Calculated properties

compound, system, method, remark, -2/-3 trap level above the valence band edge of 4H-SiC [eV]
near-interface Si vacancy at nitrided SiO2 on the polar faces of 4H-SiC, "3.2 Å deep on the 4H-SiC side of interface 1, nitrided SiO2/Si-face 4H-SiC(0001)", HISS, one site in one model; the same calculation in HSE06 missed its lab check, 3.15